First-principles data

Crystal	Symmetry	Case	Theory	Basal-plane ρe-ph at 300 K [μΩ-cm]	c-axis ρe-ph at 300 K [μΩ-cm]	Electron-phonon interaction constant lambda	Mean free path of electrons at 300 K [nm]
intermetallic Sc₃AgGa₅	P6̄2m	-	DFT (r2SCAN)	72.69	62.87	0.830	3.683
intermetallic BaPd₂Au	R3̄m	-	DFT (r2SCAN)	6.521	52.57	0.215	17.54
tantalum vanadium boride (TaVB₄)	P6/mmm	2:2 superlattice	DFT-PBEsol	9.300	12.58	0.466	7.678
B1 Nb2 Sb1	P6₃/mmc	-	DFT-PBEsol	33.94	12.86	0.279	9.187
As1 Ga2 N1	R3m	-	DFT (r2SCAN)	40.84	80.20	0.233	14.19
Be2Ru	P63/mmc	-	DFT (r2SCAN)	42.92	39.67	0.625	2.965
barium iridium phosphide (BaIr₂P₂)	I4/mmm	with the lattice vectors of BaIr₂As₂	DFT (r2SCAN)	44.62	52.24	0.658	3.622
C1 Hf1 N1 Ti1	R3m	-	DFT-PBEsol	13.66	12.44	0.455	7.555